Simulation summary

bare Al(111), Si atom (in SiH2; bonded to 2 H, and to 2 Al of the surface) of the adsorbed product of the step SiH3* → SiH2* + H* (earlier: SiH4 dissociates at its bond to H), coverage 0.91 per nm² by RPBE ΔSCF on r²SCAN+rVV10 geometries (remark: not checked against measurements; the product may have lower forms) → work-function-corrected Si 2p3/2 binding energy shift vs. Si with 4 bonded H neighbours in SiH4 vapour (Φ of the adsorbate-free surface added) -4.23 eV
bare (100) face of TiN, Si atom (bonded to 4 Br, and to N of the surface) of intact adsorbed SiBr4, surface coverage 0.86 nm⁻² by RPBE ΔSCF on r²SCAN+rVV10 geometries (remark: not checked against measurements; partly dissociated, with a bond stretched by over 18%; at best metastable, as a reacted form is lower) → work-function-corrected Si 2p3/2 binding energy shift vs. Si with 4 bonded Br neighbours in SiBr4 vapour (Φ of the adsorbate-free surface added) -5.87 eV